tetragonal BeHg2Zn2Se5 (space group I-4m2) was studied in DFT (PBEsol), where its Debye temperature from elastic constants equals 220.2 K.

rhombohedral BaLa2TiO6 (space group R3) was studied in DFT (PBEsol), where its Debye temperature from elastic constants equals 318.0 K.

Within PET-MAD-S 1.6 (machine-learned potential), orthorhombic In4P3Sb (space group Amm2) is found to have a Debye temperature from elastic constants of 248.9 K.

Within DFT (PBEsol), tetragonal BeMgSi2As4 (space group I-42m) is found to have a Debye temperature from elastic constants of 381.6 K.